## H interstitial near Si₃N₄ on both polar faces of GaN, 4.9 Å into the GaN from interface 2, the N face, (000-1), of GaN against Si3N4, bonded to 1 N at charge +1, bonded to 3 Ga at charge -1
r2SCAN results
remark: one site in one model; one charge is only metastable; the same calculation in HSE06 missed its lab check
ε(+1/0) − E_VBM, GaN: 3.72 eV
ε(+1/-1) − E_VBM, GaN: 2.60 eV

## sinoite (Si₂N₂O), substitutional boron impurity at the silicon site complexed with a substitutional boron impurity at the silicon site, in its lowest form at each charge
HSE06 results
remark: the pair may not be bound; not checked against measurements
relaxation volume in charge state -2 with the Fermi level at the valence band maximum: -13.9 Å3
relaxation volume for q = -2, EF at the CBM: -32.4 Å3
dE_f/dε_∥ ((001) biaxial strain, tension positive, charge state -2, EF = E_VBM): 205 meV/%
strain coefficient of the formation energy for uniaxial stress along [100], tension positive, charge state q = -2, EF = VBM: 45 meV/%

## diamond cubic Si, substitutional platinum impurity complexed with a substitutional indium impurity, charge 0, spin 1/2, about Cs symmetry, nucleus: Si with 1 Pt at 2.34 Å and 3 Si at 2.34 to 2.35 Å, with the most spin
HSE06 results
remark: the isotropic part lacks core polarization
isotropic hyperfine interaction with the ²⁹Si nucleus: -70.9 MHz
A_dip(²⁹Si) (A∥ = A_iso + 2A_dip): -26.2 MHz

## wurtzite ZnO (P6₃mc), substitutional iridium impurity at the zinc site, net spin 2 μB at charge +1 and 3 μB at charge 0
DD-r2SCAN + one-dimensional multiphonon theory with HSE06 coupling results
remark: a lower electronic state was found; one vibration describes it poorly; from an extrapolated curve; other routes probably dominate; such values missed their lab check badly, and real capture can be far faster
σn (direct multiphonon, 300 K, q = +1): 2.8e-21 cm²
direct MPE hole capture cross section at 300 K (initial charge 0): 4.5e-24 cm²

## the first transition state in the aqueous cleavage of the Zr-O bond of Zr(OH)3-OZr(OH)3 (a cluster model of ZrO2) by H2O2 (keeping its O-O bond), 3 further explicit waters, etchant at 1 mol/L, a path on which the metal first binds the new group; at this point: Zr-O forms
B3LYP-D4/C-PCM results
length of the Zr–O bond to the leaving group: 2.189 Å
magnitude of the imaginary wavenumber: 99 1/cm

## adsorbate-free β-Si₃N₄(101̄0), C atom (in C6H17HfN3; bonded to 2 H and N, and to N of the surface) of reacted Hf(NMe2)4 (split into C6H17HfN3 (on N and Si), H (on N) and C2H6N (on Si)), coverage 0.76 per nm²
HSE06 ΔSCF on r2SCAN+rVV10 geometries results
remark: not checked against measurements; other products may be lower
core-level C 1s binding-energy shift relative to C bonded to 3 H and N in gaseous Hf(NMe2)4, a mean over 8 such atoms: 1.49 eV

## non-crystalline In-Zn oxide of metal composition In:Zn = 2:1, O atom (neighbours In at 2.09 Å (which has 5 O), In at 2.16 Å (5 O), In at 2.23 Å (5 O), In at 2.25 Å (6 O); 2.48 Å from the defect) at an O vacancy holding one H (charge +1; as H on metal; the missing O was bonded to 3 In and 1 Zn; nearest metals Zn at 2.0 Å, In at 2.1 Å, In at 2.2 Å, In at 2.8 Å and In at 3.5 Å)
r2SCAN results
remark: such values missed their lab check; a learned potential made the glass
electric quadrupole coupling constant C_Q of the O-17 nucleus: -1.93 MHz
asymmetry parameter of the nuclear quadrupole interaction: 0.48

## monoclinic HfO2 (P21/c), interstitial Ni, net spin 0 μB at charge +2 and 1 μB at charge +1
HISS results
remark: a lower electronic state was found; such values missed their lab check
photon energy of vertical emission on electron capture at charge +2, if radiative: 1.87 eV
vertical absorption energy for exciting an electron from the defect at charge +1 to the conduction band: 4.82 eV